DFT results

r2SCAN meta-GGA run on platinum niobium nitride Pt₂Nb₄N₃ [P3̄m1, no. 164] finished: bulk modulus = 276 GPa
HSE06 hybrid DFT run on BaITe [Immm, no. 71] finished: theoretical band gap = 1.60 eV
r²SCAN+rVV10 run on Mg2Hg2TeSe3 [C2] finished: theoretical least direct gap = 1.14 eV
HSE06 hybrid DFT run on lead zinc gallium selenide PbZn₆Ga₈Se₂₀ [I4̄, no. 82] finished: theoretical band gap = 1.29 eV
a learned potential, on slabs that it relaxed and DFT didn't run on strontium palladium oxide SrPdO₃ [Pbca, no. 61] finished: mean surface energy of the equilibrium shape, from slabs that a learned potential relaxed and DFT didn't = 0.95 J/m², share of the equilibrium shape on its main form of face, from slabs that a learned potential relaxed and DFT didn't = 47 %, flatness of the equilibrium shape, from slabs that a learned potential relaxed and DFT didn't = 1.08, elongation of the equilibrium shape, from slabs that a learned potential relaxed and DFT didn't = 2.79, sphericity of the equilibrium shape, from slabs that a learned potential relaxed and DFT didn't = 0.82
r²SCAN+rVV10 run on GeOsS [Pmn2₁, no. 31] finished: bulk modulus = 175 GPa
r2SCAN meta-GGA run on Tc₃Co intermetallic [Pmm2, no. 25], (0 1 0) face finished: surface energy = 2.62 J/m2
r²SCAN+rVV10 run on TbMgRhIn3 [Pmma] finished: volume = 21.4 Å³/atom
r2SCAN meta-GGA run on Ti4AgGa7Al4 [Immm] finished: density = 6.06 g/cm³, energy above competing phases = 32 meV/atom, cohesive energy = 3.87 eV/atom, states at Fermi level = 0.35 per eV per atom
r2SCAN meta-GGA run on Ta₄PtZn₂ intermetallic [P6/mmm, no. 191] finished: magnetic moment = 0.00 μB/atom
r2SCAN meta-GGA run on Ba4CuAsS3 [P63/mmc] finished: shear modulus = 29 GPa, Young's modulus = 72 GPa
HSE06+D3 run on lithium copper iodide LiCuI₂ [I4̄2d, no. 122] finished: theoretical band gap = 3.90 eV
r²SCAN+rVV10 run on barium plutonium oxide BaPuO₃ [Pnma, no. 62] (remark: the magnetic order is undecided) finished: largest atomic moment = 3.55 μB, magnetisation = 0.00 T, lead of parallel spins over the best other order = 0.0 meV per magnetic atom
r2SCAN meta-GGA run on Ba3Ga3NbSi2O14 [P321] finished: volume = 14.3 Å³/atom
r2SCAN meta-GGA run on magnesium zinc oxide Mg₂ZnO₃ [I4/mmm, no. 139] finished: density = 4.75 g/cm³, energy above competing phases = 32 meV/atom, cohesive energy = 4.73 eV/atom
r2SCAN meta-GGA run on copper scandium niobium oxide CuSc₄Nb₅O₂₀ [P2/c, no. 13] finished: largest atomic moment = 1.03 μB, magnetisation = 0.00 T, lead of parallel spins over the best other order = -10 meV per magnetic atom
r2SCAN meta-GGA run on potassium cadmium oxide K₂CdO₂ [Pbcn, no. 60] finished: magnetic moment = 0.00 μB/atom
r2SCAN meta-GGA run on La₂₃Ti intermetallic [P6₃/mcm, no. 193] finished: magnetic moment = 0.00 μB/atom
GGA-PBEsol run on C₆Sb₂Ti₇W₂ [C2/m, no. 12] finished: volume = 13.1 Å³/atom
HSE06 hybrid DFT run on F₅KMg₁₂O₁₀ [P4/mmm, no. 123] finished: theoretical least direct gap = 6.21 eV
r2SCAN meta-GGA run on Fe3Si [P63/mmc] finished: bulk modulus = 168 GPa
r2SCAN meta-GGA run on C₁₆CaHf₃₁N₁₆ [Cm, no. 8] finished: volume = 12.1 Å³/atom
r²SCAN+rVV10 run on sodium tantalum selenide NaTaSe₂ [P6̄m2, no. 187] finished: shear modulus = 40 GPa, Young's modulus = 101 GPa
r2SCAN meta-GGA run on CrNiPt₂ intermetallic [P4/mmm, no. 123] finished: bulk modulus = 219 GPa
r2SCAN meta-GGA run on Ti12V2Mo2N15 [Immm] finished: shear modulus = 191 GPa, Young's modulus = 469 GPa
r²SCAN+rVV10 run on B₃Cl₃S₃(213̄1) slab [P6₃/m, no. 176] finished: surface energy = 0.11 J/m2
r²SCAN+U+rVV10 run on lithium copper oxide LiCuO₂ [P2₁/c, no. 14], (1 0 1) face finished: surface energy = 1.19 J/m2
HSE06 with spin-orbit coupling where it matters, averaged at 300 K, over all directions run on monoclinic Ga₂Se₃ finished: mean hole mass in HSE06 = 0.63 mₑ
HSEsol run on AlCd₄Ge₃Li₇MgO₁₆ [P1, no. 1] finished: theoretical band gap = 3.62 eV
HSE06 hybrid DFT run on CsNdTe2 [P63/mmc] (remark: 4f levels left out) finished: theoretical band gap = 1.87 eV
r²SCAN+rVV10 run on CaMgO₁₂Pb₂Te₂ [I4₁md, no. 109] finished: density = 6.80 g/cm³, energy above competing phases = 40 meV/atom, cohesive energy = 4.35 eV/atom
GGA-PBEsol run on barium bismuth scandium oxide Ba₂BiScO₆ [Fm3̄m, no. 225] finished: formation energy = -2.52 eV/atom